DFT results

Crystal, Space group, Functional, Average volume per atom [Å³ per atom]
MnSn2F6, P42/m, r2SCAN+U, 22.7
HfOS, #160, DFT (PBE), 21.3